Simulation summary

* bilayer of BiTeI (Te-Bi-I from the bottom) on BiTeI (I-Bi-Te from the bottom) in AcB AcB stacking, stacking sequence read from the bottom up, capital letters denote anions: HSE06 on r2SCAN+rVV10 geometries (remark: not checked against measurements) share of the valence band maximum on layer 1 from the bottom 50 %, share of the valence band maximum on layer 2 from the bottom 50 %, share of the conduction band minimum on layer 1 from the bottom 50 %, share of the conduction band minimum on layer 2 from the bottom 50 %